Simulation summary

Compound  Space group  Method  Formation energy [eV per atom]
HfZr4MoSi4  P4/m  MACE-MPA-0 (machine-learned potential)  -0.83